Relaxed structures from a DFT study of the reaction O-H* + Si2Cl6 → O-Si(SiCl3)Cl2* + HCl (first ligand exchange; SiCl3 = trichlorosilyl) on amorphous InGaZnO4 with 6.9 OH per nm²

They can include metastable forms and reference structures, such as a clean host or a free molecule. Learned potentials proposed many of the starting structures, and made any amorphous part.

A slab (Cl6Ga12H14In12O55Si2Zn12), relaxed in r2SCAN+rVV10 with the first 49 atoms held:
113
Lattice="10.829 0 0 0.3179 10.7511 0 0 0 27.5" pbc="T T F"
H 6.159 1.301 6.038
H 9.985 6.903 6
O 6.706 1.677 6.732
H 1.831 8.44 6.737
O 10.09 6.826 6.95
O 8.868 9.608 7.05
H 6.772 5.285 7.134
O 2.513 8.651 7.381
H 3.297 10.146 7.561
Zn 3.717 7.121 7.902
Zn 6.086 3.032 8.03
O 6.423 4.947 7.963
O 2.601 5.678 8.016
In 7.698 0.346 8.124
Zn 0.766 6.134 8.088
Ga 9.493 8.29 8.071
O 3.888 10.652 8.162
O 5.386 7.717 8.442
O 4.489 2.702 9.114
O 0.259 7.92 9.051
O 1.716 3.176 9.243
Zn 1.709 9.127 9.236
Ga 4.83 9.322 9.173
O 7.258 2.042 9.269
In 2.622 1.39 9.402
H 9.552 5.044 9.396
O 10.501 5.272 9.447
O 6.345 10.305 9.376
O 8.415 7.617 9.45
In 3.377 4.463 9.578
In 6.727 6.307 9.645
O 9.246 10.389 9.787
O 0.994 0.127 9.881
O 3.435 8.629 10.243
In 5.629 1.426 10.6
O 8.09 4.944 10.619
O 4.987 5.459 10.582
Ga 10.218 0.599 10.681
O 9.913 2.411 10.734
Zn 8.079 2.971 10.749
In 10.23 7.105 10.838
In 7.68 9.351 10.783
In 0.573 3.853 10.89
O 3.678 0.929 11.12
O 2.184 5.177 11.183
Zn 4.381 7.154 11.381
O 6.287 7.765 11.385
O 6.467 2.804 11.964
Zn 2.419 8.977 11.968
O 0.549 8.517 11.906
O 6.558 0.069 11.975
O 1.543 2.327 12.243
O 10.406 5.532 12.192
Zn 5.656 4.566 12.31
Ga 8.683 4.982 12.44
O 9.984 0.342 12.534
O 8.756 8.302 12.472
Ga 2.93 1.198 12.846
O 3.318 7.357 12.897
Ga 7.097 7.526 13.05
Ga 10.245 9.339 13.114
O 8.873 3.294 13.158
O 7.159 5.709 13.179
In 2.289 5.459 13.275
O 3.003 10.152 13.327
In 10.736 2.186 13.525
In 6.534 1.308 13.588
O 4.224 4.612 13.657
O 4.419 1.68 13.88
Zn 4.198 8.622 14.136
O 6.094 8.421 14.258
O 0.936 4.098 14.486
O 1.214 6.696 14.687
O 1.465 1.249 14.818
Ga 4.692 3.265 14.799
O 10.685 9.622 14.898
O 7.447 0.06 14.972
O 6.562 2.999 14.979
Ga 8.347 3.487 14.978
Zn 1.847 10.117 15.053
H 1.817 7.307 15.174
O 9.074 5.142 15.295
O 9.662 2.234 15.409
Zn 9.225 0.388 15.624
O 2.929 8.583 15.588
Ga 0.163 5.458 15.662
Ga 6.946 9.311 15.658
O 8.362 8.26 16.148
In 1.386 2.744 16.182
O 3.578 3.15 16.295
Ga 8.451 6.435 16.544
Zn 10.376 8.488 16.525
H 3.318 8.694 16.464
O 5.523 9.56 16.747
H 3.737 3.828 16.963
O 10.253 6.634 16.964
O 1.168 4.596 17.092
O 6.955 5.73 17.215
H 5.614 10.269 17.389
O 9.086 0.399 17.64
H 0.814 0.718 17.828
O 0.428 1.624 17.79
H 6.491 6.333 17.804
Cl 1.148 9.395 17.838
H 0.673 4.679 17.918
H 8.232 0.125 18.014
Cl 9.309 3.546 18.451
Si 9.739 1.526 18.759
Cl 7.789 1.215 19.892
Cl 2.078 0.983 20.504
Si 0.032 0.96 20.747
Cl 10.663 9.86 21.419
Cl 10.419 2.354 22.164

A slab (Cl6Ga12H14In12O55Si2Zn12), relaxed in r2SCAN+rVV10 with the first 49 atoms held:
113
Lattice="10.829 0 0 0.3179 10.7511 0 0 0 27.5" pbc="T T F"
H 6.159 1.301 6.038
H 9.985 6.903 6
O 6.706 1.677 6.732
H 1.831 8.44 6.737
O 10.09 6.826 6.95
O 8.868 9.608 7.05
H 6.772 5.285 7.134
O 2.513 8.651 7.381
H 3.297 10.146 7.561
Zn 3.717 7.121 7.902
Zn 6.086 3.032 8.03
O 6.423 4.947 7.963
O 2.601 5.678 8.016
In 7.698 0.346 8.124
Zn 0.766 6.134 8.088
Ga 9.493 8.29 8.071
O 3.888 10.652 8.162
O 5.386 7.717 8.442
O 4.489 2.702 9.114
O 0.259 7.92 9.051
O 1.716 3.176 9.243
Zn 1.709 9.127 9.236
Ga 4.83 9.322 9.173
O 7.258 2.042 9.269
In 2.622 1.39 9.402
H 9.552 5.044 9.396
O 10.501 5.272 9.447
O 6.345 10.305 9.376
O 8.415 7.617 9.45
In 3.377 4.463 9.578
In 6.727 6.307 9.645
O 9.246 10.389 9.787
O 0.994 0.127 9.881
O 3.435 8.629 10.243
In 5.629 1.426 10.6
O 8.09 4.944 10.619
O 4.987 5.459 10.582
Ga 10.218 0.599 10.681
O 9.913 2.411 10.734
Zn 8.079 2.971 10.749
In 10.23 7.105 10.838
In 7.68 9.351 10.783
In 0.573 3.853 10.89
O 3.678 0.929 11.12
O 2.184 5.177 11.183
Zn 4.381 7.154 11.381
O 6.287 7.765 11.385
O 6.467 2.804 11.964
Zn 2.419 8.977 11.968
O 0.567 8.506 11.88
O 6.596 0.08 11.97
O 1.538 2.364 12.12
O 10.392 5.536 12.213
Zn 5.657 4.564 12.296
Ga 8.672 4.971 12.437
O 8.769 8.322 12.435
O 9.961 0.351 12.522
Ga 2.899 1.193 12.867
O 3.308 7.307 12.911
Ga 7.122 7.535 13.076
Ga 10.278 9.345 13.073
O 8.908 3.311 13.232
O 7.175 5.711 13.215
In 2.303 5.414 13.279
O 3.059 10.099 13.33
In 10.756 2.187 13.457
In 6.545 1.278 13.587
O 4.23 4.552 13.635
O 4.461 1.642 13.858
O 6.019 8.51 14.181
Zn 4.106 8.598 14.155
O 1.63 1.333 14.449
O 0.953 4.048 14.541
Ga 4.714 3.223 14.789
O 1.316 6.583 14.816
O 10.821 9.636 14.813
O 7.468 0.06 15.049
O 6.594 2.93 15.017
Ga 8.389 3.349 15.038
Zn 1.914 10.29 15.175
H 1.879 7.258 15.261
O 8.417 7.89 15.386
O 9.742 2.12 15.463
Ga 7.11 9.191 15.492
O 9.093 4.929 15.623
O 2.893 8.656 15.719
Zn 9.264 0.319 15.756
Ga 0.241 5.33 15.77
In 1.51 2.528 16.118
Zn 10.385 8.417 16.211
O 3.607 3.006 16.261
Cl 5.167 5.865 16.348
Ga 8.574 6.437 16.501
H 3.287 8.649 16.599
O 1.396 0.624 16.995
O 10.366 6.693 16.955
H 3.833 3.521 17.059
O 6.321 8.988 17.144
O 0.942 4.243 17.183
O 9.963 9.997 17.342
H 0.649 0.367 17.552
H 6.936 7.729 17.673
H 6.281 9.755 17.722
O 7.316 6.778 17.855
H 0.657 4.382 18.09
H 9.346 9.911 18.073
Si 5.965 5.678 18.296
Cl 7.352 4.125 18.494
Cl 4.271 4.359 18.95
Cl 3.423 7.983 19.252
Si 5.18 7.175 19.953
Cl 6.453 8.748 20.352
Cl 4.837 6.29 21.752

A slab (Cl6Ga12H14In12O55Si2Zn12), relaxed in r2SCAN+rVV10 with the first 49 atoms held:
113
Lattice="10.829 0 0 0.3179 10.7511 0 0 0 27.5" pbc="T T F"
H 6.159 1.301 6.038
H 9.985 6.903 6
O 6.706 1.677 6.732
H 1.831 8.44 6.737
O 10.09 6.826 6.95
O 8.868 9.608 7.05
H 6.772 5.285 7.134
O 2.513 8.651 7.381
H 3.297 10.146 7.561
Zn 3.717 7.121 7.902
Zn 6.086 3.032 8.03
O 6.423 4.947 7.963
O 2.601 5.678 8.016
In 7.698 0.346 8.124
Zn 0.766 6.134 8.088
Ga 9.493 8.29 8.071
O 3.888 10.652 8.162
O 5.386 7.717 8.442
O 4.489 2.702 9.114
O 0.259 7.92 9.051
O 1.716 3.176 9.243
Zn 1.709 9.127 9.236
Ga 4.83 9.322 9.173
O 7.258 2.042 9.269
In 2.622 1.39 9.402
H 9.552 5.044 9.396
O 10.501 5.272 9.447
O 6.345 10.305 9.376
O 8.415 7.617 9.45
In 3.377 4.463 9.578
In 6.727 6.307 9.645
O 9.246 10.389 9.787
O 0.994 0.127 9.881
O 3.435 8.629 10.243
In 5.629 1.426 10.6
O 8.09 4.944 10.619
O 4.987 5.459 10.582
Ga 10.218 0.599 10.681
O 9.913 2.411 10.734
Zn 8.079 2.971 10.749
In 10.23 7.105 10.838
In 7.68 9.351 10.783
In 0.573 3.853 10.89
O 3.678 0.929 11.12
O 2.184 5.177 11.183
Zn 4.381 7.154 11.381
O 6.287 7.765 11.385
O 6.467 2.804 11.964
Zn 2.419 8.977 11.968
O 0.561 8.512 11.882
O 6.588 0.075 11.979
O 1.541 2.355 12.104
O 10.392 5.539 12.209
Zn 5.667 4.567 12.3
Ga 8.673 4.978 12.438
O 8.761 8.324 12.447
O 9.944 0.349 12.518
Ga 2.893 1.191 12.866
O 3.308 7.314 12.904
Ga 7.113 7.541 13.081
Ga 10.27 9.344 13.079
O 8.901 3.305 13.215
O 7.175 5.717 13.212
In 2.321 5.407 13.272
O 3.063 10.097 13.33
In 10.745 2.186 13.427
In 6.533 1.271 13.598
O 4.254 4.579 13.655
O 4.451 1.643 13.869
O 6.019 8.478 14.224
Zn 4.11 8.597 14.151
O 1.602 1.322 14.431
O 0.944 4.049 14.501
Ga 4.703 3.225 14.791
O 1.353 6.575 14.805
O 10.8 9.647 14.818
O 6.594 2.947 14.997
Ga 8.392 3.37 15.023
O 7.418 0.05 15.092
Zn 1.899 10.283 15.164
H 1.896 7.259 15.256
O 9.74 2.132 15.46
O 9.105 4.978 15.528
O 8.422 7.907 15.453
Ga 7.085 9.171 15.558
Ga 0.25 5.337 15.726
O 2.897 8.657 15.719
Zn 9.224 0.335 15.759
In 1.412 2.507 16.102
O 3.503 3.061 16.209
Zn 10.37 8.447 16.238
Ga 8.624 6.431 16.526
H 3.297 8.676 16.594
H 3.634 3.737 16.887
Cl 5.155 5.527 16.87
O 10.415 6.701 16.933
O 1.368 0.605 16.983
O 0.905 4.241 17.172
O 6.294 8.894 17.204
O 9.959 10.038 17.353
H 0.614 0.335 17.526
H 6.862 7.603 17.743
H 6.185 9.658 17.779
O 7.383 6.716 17.91
H 0.413 4.309 17.996
Cl 5.948 1.739 18.079
H 9.347 9.984 18.092
Cl 8.393 4.308 18.58
Si 6.48 5.371 18.589
Si 5.53 3.329 19.342
Cl 3.475 3.443 19.488
Cl 5.841 6.471 20.231
Cl 6.246 2.807 21.185

A slab (Cl6Ga12H14In12O55Si2Zn12), relaxed in r2SCAN+rVV10 with the first 49 atoms held:
113
Lattice="10.829 0 0 0.3179 10.7511 0 0 0 27.5" pbc="T T F"
H 6.159 1.301 6.038
H 9.985 6.903 6
O 6.706 1.677 6.732
H 1.832 8.44 6.737
O 10.09 6.826 6.95
O 8.868 9.608 7.05
H 6.772 5.285 7.134
O 2.513 8.651 7.381
H 3.297 10.146 7.561
Zn 3.717 7.121 7.902
Zn 6.086 3.032 8.03
O 6.423 4.947 7.963
O 2.601 5.678 8.016
In 7.698 0.346 8.124
Zn 0.766 6.134 8.088
Ga 9.493 8.29 8.071
O 3.888 10.652 8.162
O 5.386 7.717 8.442
O 4.489 2.702 9.114
O 0.259 7.92 9.051
O 1.716 3.176 9.243
Zn 1.709 9.127 9.236
Ga 4.83 9.322 9.173
O 7.258 2.042 9.269
In 2.622 1.39 9.402
H 9.552 5.044 9.396
O 10.501 5.272 9.447
O 8.415 7.617 9.45
O 6.345 10.305 9.376
In 3.377 4.463 9.578
In 6.727 6.307 9.645
O 9.246 10.39 9.787
O 0.994 0.127 9.881
O 3.435 8.628 10.243
In 5.629 1.426 10.6
O 8.09 4.944 10.619
O 4.987 5.459 10.582
Ga 10.218 0.599 10.681
O 9.913 2.411 10.734
Zn 8.079 2.971 10.749
In 10.23 7.105 10.838
In 7.68 9.351 10.783
In 0.573 3.853 10.89
O 3.678 0.929 11.12
O 2.184 5.177 11.183
Zn 4.381 7.154 11.381
O 6.286 7.765 11.385
O 6.467 2.804 11.964
Zn 2.419 8.978 11.968
O 0.565 8.506 11.882
O 6.591 0.076 11.968
O 1.542 2.366 12.117
O 10.392 5.542 12.213
Zn 5.66 4.564 12.296
Ga 8.671 4.978 12.435
O 8.763 8.327 12.444
O 9.961 0.354 12.521
Ga 2.901 1.191 12.865
O 3.31 7.309 12.913
Ga 7.117 7.541 13.083
Ga 10.275 9.349 13.073
O 8.914 3.321 13.23
O 7.174 5.716 13.215
In 2.302 5.412 13.282
O 3.061 10.097 13.329
In 10.761 2.19 13.455
In 6.553 1.268 13.585
O 4.229 4.547 13.632
O 4.469 1.631 13.851
O 6.03 8.51 14.214
Zn 4.116 8.603 14.151
O 1.639 1.334 14.443
O 0.923 4.044 14.536
Ga 4.721 3.213 14.775
O 10.822 9.628 14.811
O 1.374 6.54 14.873
O 7.481 0.05 15.044
O 6.6 2.937 14.985
Ga 8.399 3.341 15.033
Zn 1.909 10.289 15.167
H 1.913 7.246 15.294
O 8.419 7.855 15.419
O 9.751 2.114 15.451
Ga 7.141 9.182 15.522
O 9.083 4.899 15.687
O 2.907 8.664 15.724
Zn 9.268 0.325 15.778
Ga 0.249 5.309 15.807
In 1.524 2.528 16.112
Zn 10.376 8.411 16.205
O 3.628 2.986 16.254
Cl 5.181 5.856 16.34
Ga 8.581 6.418 16.557
H 3.298 8.684 16.603
O 1.404 0.618 16.978
O 10.383 6.693 16.959
H 3.851 3.497 17.057
O 0.887 4.185 17.242
O 6.489 9.001 17.231
O 9.965 9.991 17.343
H 0.673 0.373 17.56
H 6.991 7.692 17.771
H 6.323 9.781 17.766
H 1.493 4.573 17.886
O 7.298 6.708 17.915
H 9.331 9.923 18.062
Cl 6.601 2.184 18.157
Si 5.823 5.762 18.348
Cl 3.94 4.512 18.886
Cl 9.046 4.19 18.988
Si 7.024 3.915 19.185
Cl 5.199 7.241 19.646
Cl 6.607 3.647 21.155

A slab (Cl5Ga12H13In12O55Si2Zn12), relaxed in r2SCAN+rVV10 with the first 49 atoms held:
111
Lattice="10.829 0 0 0.3179 10.7511 0 0 0 27.5" pbc="T T F"
H 6.159 1.301 6.038
H 9.985 6.903 6
O 6.706 1.677 6.732
H 1.832 8.44 6.737
O 10.09 6.826 6.95
O 8.868 9.608 7.05
H 6.772 5.285 7.134
O 2.513 8.651 7.381
H 3.297 10.146 7.561
Zn 3.717 7.121 7.902
Zn 6.086 3.032 8.03
O 6.423 4.947 7.963
O 2.601 5.678 8.016
In 7.698 0.346 8.124
Zn 0.766 6.134 8.088
Ga 9.493 8.29 8.071
O 3.888 10.652 8.162
O 5.386 7.717 8.442
O 4.489 2.702 9.114
O 0.259 7.92 9.051
O 1.716 3.176 9.243
Zn 1.709 9.127 9.236
Ga 4.83 9.322 9.173
O 7.258 2.042 9.269
In 2.622 1.39 9.402
H 9.552 5.044 9.396
O 10.501 5.272 9.447
O 8.415 7.617 9.45
O 6.345 10.305 9.376
In 3.377 4.463 9.578
In 6.727 6.307 9.645
O 9.246 10.39 9.787
O 0.994 0.127 9.881
O 3.435 8.628 10.243
In 5.629 1.426 10.6
O 8.09 4.944 10.619
O 4.987 5.459 10.582
Ga 10.218 0.599 10.681
O 9.913 2.411 10.734
Zn 8.079 2.971 10.749
In 10.23 7.105 10.838
In 7.68 9.351 10.783
In 0.573 3.853 10.89
O 3.678 0.929 11.12
O 2.184 5.177 11.183
Zn 4.381 7.154 11.381
O 6.286 7.765 11.385
O 6.467 2.804 11.964
Zn 2.419 8.978 11.968
O 0.556 8.51 11.888
O 6.583 0.073 11.97
O 1.542 2.356 12.115
O 10.399 5.536 12.206
Zn 5.67 4.571 12.285
Ga 8.681 4.976 12.44
O 9.97 0.342 12.527
O 8.751 8.319 12.484
Ga 2.903 1.192 12.869
O 3.311 7.32 12.908
Ga 7.091 7.531 13.063
Ga 10.277 9.34 13.104
O 8.909 3.291 13.189
O 7.177 5.711 13.209
In 2.314 5.427 13.278
O 3.056 10.103 13.328
In 10.762 2.182 13.452
In 6.567 1.277 13.586
O 4.262 4.597 13.648
O 4.472 1.654 13.86
O 6.011 8.447 14.222
Zn 4.094 8.613 14.167
O 1.635 1.333 14.454
O 1.007 4.06 14.525
Ga 4.756 3.245 14.756
O 1.294 6.606 14.784
O 10.782 9.601 14.858
O 7.483 0.019 15.007
O 6.621 2.948 15.004
Ga 8.419 3.388 15.003
H 1.824 7.295 15.241
Zn 1.875 10.296 15.19
O 9.739 2.133 15.446
O 9.145 5.003 15.445
Ga 7.01 9.225 15.556
Ga 0.225 5.36 15.729
O 2.868 8.669 15.72
Zn 9.245 0.33 15.762
O 8.297 7.973 15.83
In 1.543 2.571 16.096
O 3.639 3.212 16.25
Zn 10.259 8.445 16.343
Ga 8.524 6.318 16.616
H 3.273 8.717 16.593
O 5.81 9.522 16.921
O 1.46 0.678 17.009
O 10.345 6.664 16.977
H 4.062 3.099 17.108
O 0.906 4.253 17.171
O 10.041 10.115 17.396
H 0.69 0.434 17.543
O 7.275 5.53 17.623
H 0.438 4.314 18.008
H 9.406 10.06 18.117
Cl 6.955 2.033 18.28
H 6.875 6.122 18.265
Si 5.799 9.56 18.499
Cl 4.121 8.636 19.228
Cl 3.811 1.939 19.319
Cl 7.451 8.583 19.299
Si 5.614 0.964 19.39
Cl 6.222 0.921 21.333
